Simulation summary

According to r2SCAN+rVV10, Cd3Al2Ge3O12 garnet has a density of 6.08 g/cm³, an energy above competing phases of -39 meV/atom and a cohesive energy of 5.05 eV/atom. Experimentally, Cd3Al2Ge3O12 (Ia-3d) has a density of 5.97 g/cm³ (garnet, powder, buoyancy in n-octane).
At the r2SCAN meta-GGA level, La2Al2Sn [Cmcm] shows a density of 5.32 g/cm³, an energy above competing phases of 3 meV/atom, a cohesive energy of 4.35 eV/atom and a states at Fermi level of 0.43 per eV per atom.
According to r2SCAN+rVV10, Zr4Cd2N [Fd-3m] has a net magnetic moment of 0.00 μB per atom.
At the r2SCAN meta-GGA level, Zr48Si15As [P1] shows a volume of 20.7 Å³ per atom.